Formula; Case; Method; Remark; Result
interstitial-type Ag defect near the boundary of non-crystalline Al2O3 on non-crystalline InGaZn4O7; 0.1 Å from interface 1 on the a-InGaZn4O7 side, q = +3: 4 O neighbours, q = +1: 4 O + 1 Zn neighbours; DFT-HSE06; "one site in one model; the glass itself may hold the carrier; includes a wider rearrangement of the stack; the defect moves or rebonds away from this site; not converged with the cell's size; its depth differs with its charge"; "(+2/+1) charge transition level above the a-InGaZn4O7 VBM 0.91 eV; (+2/+1) charge transition level below the CBM of amorphous InGaZn4O7 1.56 eV; (+2/+1) charge transition level above the a-Al2O3 VBM 0.76 eV; (+2/+1) charge transition level below the CBM of amorphous Al2O3 4.68 eV"
amorphous In-Zn oxide (In:Zn = 1:2); "O atom (neighbours Zn at 1.94 Å (which has 4 O), Zn at 1.97 Å (3 O), Zn at 2.07 Å (4 O), Zn at 2.17 Å (5 O); 2.73 Å from the defect) at an O vacancy (charge +2; the missing O was bonded to 1 In and 3 Zn; nearest metals Zn at 2.0 Å, Zn at 2.2 Å, In at 2.4 Å, Zn at 2.7 Å and Zn at 3.3 Å), 1 eV broadening, energy scale calibrated to ZnO's measured peak"; r2SCAN with half a core hole; "such values missed their lab check; a learned potential made the glass; includes a lasting rearrangement of the glass"; "oxygen K-edge XAS onset (0.25 Mb cross-section threshold) 531.11 eV; center of gravity of the O K-edge absorption from 528 to 548 eV 538.46 eV; O K-edge XANES peak energy (peak 1 of 3) 533.2 eV; absorption peak position E_peak at the O K edge (peak 2 of 3) 537.1 eV; E_peak (O K-edge absorption, peak 3 of 3) 540.9 eV"